GGA-PBEsol run on BaSb₂Te₄, two-dimensional (2D) nanosheet finished: mean NN distance = 3.111 Å, vertical distance between the top and bottom atoms = 11.62 Å, lattice parameter along the a axis = 4.384 Å, ⟨dNN⟩ (Ba site, 6-fold coordination) = 3.394 Å
r²SCAN run on Ba₃Sn₂O₇ in Fmmm, #69, using the Sr₃Sn₂O₇ cell parameters finished: mean NN distance = 2.161 Å, average first-shell bond length around the Ba site = 2.784 Å
GGA-PBE run on MnB2 in P6/mmm, -3.6% biaxial strain in the (11-20) plane, other dimensions held (remark: not the ground state) finished: mean NN distance = 1.842 Å, shortest Mn–neighbor distance in the first coordination shell = 2.175 Å, longest Mn bond length in the first coordination shell = 2.219 Å
r²SCAN run on CaIn₂ in P6₃/mmc, #194, +2.4% biaxial (0001) strain at constant perpendicular cell length finished: mean NN distance = 3.099 Å, shortest Ca–neighbor distance in the first coordination shell = 3.294 Å, longest Ca bond length in the first coordination shell = 3.906 Å
GGA-PBEsol run on ZrP in P6₃/mmc, #194, using the ZrAs cell parameters finished: mean NN distance = 2.674 Å, ⟨dNN⟩ (P site, 6-fold coordination) = 2.711 Å
GGA-PBEsol run on Al₇Te₁₀ in R32, #155, +1% biaxial (101̄0) strain at constant perpendicular cell length finished: mean NN distance = 2.613 Å, shortest Al–neighbor distance in the first coordination shell = 2.566 Å, longest Al bond length in the first coordination shell = 2.687 Å
GGA-PBE run on BaHfNCl in R3m, #160, using the BaHfCCl cell parameters finished: mean NN distance = 2.532 Å, ⟨dNN⟩ (N site, 3-fold coordination) = 2.161 Å
GGA-PBEsol run on HfWTi2O8 in Pm, +1% biaxial strain in the (001) plane, other dimensions held finished: mean NN distance = 1.975 Å, shortest Ti–neighbor distance in the first coordination shell = 1.926 Å, longest Ti bond length in the first coordination shell = 2.070 Å
r²SCAN run on NiInSn₂ in P6̄m2, #187, using the AuInSn₂ cell parameters finished: mean NN distance = 2.778 Å, ⟨dNN⟩ (Ni site, 8-fold coordination) = 2.744 Å
rev-vdW-DF2 run on CdGeSe₂ in I4/mcm, #140, using the CdGeS₂ cell parameters finished: mean NN distance = 2.582 Å, ⟨dNN⟩ (Se site, 2-fold coordination) = 2.465 Å
GGA-PBEsol run on LaAlO3 in Imma, +3.38% shear strain between [100] and [010] finished: mean NN distance = 2.015 Å, shortest O–neighbor distance in the first coordination shell = 1.896 Å, longest O bond length in the first coordination shell = 1.907 Å
GGA-PBEsol run on Hf2TiNiSi8 in Pm, +4.5% biaxial strain in the (001) plane, other dimensions held finished: mean NN distance = 2.473 Å, shortest Ni–neighbor distance in the first coordination shell = 2.252 Å, longest Ni bond length in the first coordination shell = 2.494 Å
GGA-PBEsol run on Ba₂Fe₄S₃Se₃ in Amm2, #38, [010]–[001] shear strain: +1.5% (remark: doubtful) finished: mean NN distance = 2.361 Å, shortest S–neighbor distance in the first coordination shell = 2.144 Å, longest S bond length in the first coordination shell = 2.153 Å
GGA-PBE run on RuAu₄ in R3̄m, #166, +1.5% biaxial (0001) strain at constant perpendicular cell length finished: mean NN distance = 2.864 Å, shortest Au–neighbor distance in the first coordination shell = 2.830 Å, longest Au bond length in the first coordination shell = 3.015 Å
LDA run on HfZrSe₁₀, two-dimensional (2D) nanosheet, biaxial strain ε∥ = +1% finished: mean NN distance = 2.537 Å, vertical distance between the top and bottom atoms = 5.007 Å, shortest Hf–neighbor distance in the first coordination shell = 2.681 Å, longest Hf bond length in the first coordination shell = 2.712 Å
r²SCAN run on Si₅Ge₃Sn₂ in R3m, #160, +2.4% strain along the [0001] axis, no transverse cell relaxation finished: mean NN distance = 2.464 Å, shortest Si–neighbor distance in the first coordination shell = 2.391 Å, longest Si bond length in the first coordination shell = 2.632 Å
GGA-PBEsol run on LiCl in Fm3̄m, #225, using the LiBr cell parameters finished: mean NN distance = 2.705 Å, ⟨dNN⟩ (Cl site, 6-fold coordination) = 2.705 Å
GGA-PBEsol run on Al₂InN₃ in C2/m, #12, using the Sc₂InN₃ cell parameters finished: mean NN distance = 2.081 Å, ⟨dNN⟩ (Al site, 6-fold coordination) = 2.247 Å
GGA-PBE run on NbSSe, sheet, +0.75% biaxial strain in its plane finished: mean NN distance = 2.529 Å, vertical distance between the top and bottom atoms = 3.215 Å, shortest Se–neighbor distance in the first coordination shell = 2.627 Å, longest Se bond length in the first coordination shell = 2.627 Å
rev-vdW-DF2 run on Ti₂S₃Se in P3m1, #156, +1.5% biaxial (0001) strain at constant perpendicular cell length finished: mean NN distance = 2.452 Å, shortest Ti–neighbor distance in the first coordination shell = 2.410 Å, longest Ti bond length in the first coordination shell = 2.575 Å
r²SCAN run on Ta₄WN₅ in P6̄m2, #187, +2% strain along the [0001] axis, no transverse cell relaxation finished: mean NN distance = 2.233 Å, shortest N–neighbor distance in the first coordination shell = 2.217 Å, longest N bond length in the first coordination shell = 2.252 Å
GGA-PBE run on CaRuO₃ in Pm3̄m, #221, using the CaSnO₃ cell parameters finished: mean NN distance = 2.202 Å, ⟨dNN⟩ (Ru site, 6-fold coordination) = 2.033 Å
GGA-PBEsol run on PbF₂ in P2₁2₁2₁, #19, [100]–[010] shear strain: +4.5% finished: mean NN distance = 2.311 Å, shortest Pb–neighbor distance in the first coordination shell = 2.296 Å, longest Pb bond length in the first coordination shell = 2.705 Å
r²SCAN run on SrAl2TiO6 in R32, on the lattice of SrAl2ZrO6 finished: mean NN distance = 1.921 Å, ⟨dNN⟩ (Ti site, 3-fold coordination) = 1.925 Å